formula	case	functional	remark	ΔEB(Ga 1s, initial state) with respect to the pristine-film Ga average [eV]	Ga 1s binding energy shift in the initial-state approximation, relative to the same atom without the defect [eV]
amorphous InGaZnO4 generated with a cooling rate of 3 K/ps	Ga atom (bonded to 4 O; 2.71 Å from the defect) at an O vacancy (charge +2; the missing O was bonded to 3 Ga; nearest metals Ga at 1.7 Å, Ga at 2.1 Å, Ga at 2.7 Å, Ga at 2.7 Å and In at 3.3 Å)	r²SCAN	not checked against measurements; a learned potential made the glass; includes a lasting rearrangement of the glass; without the cell's charged background, about 0.2 eV higher per unit of positive charge; with the core hole its sign may differ	0.15	0.09